When Bi2GaBa7O2 (space group I4/mmm, no. 139) is calculated with TASK, the density of states within about 0.4 eV of the Fermi level is 0.440 states/eV per atom.
When PdFe7 (space group I4/mmm, no. 139) is calculated with EAM (force field), the bulk modulus is 177 GPa.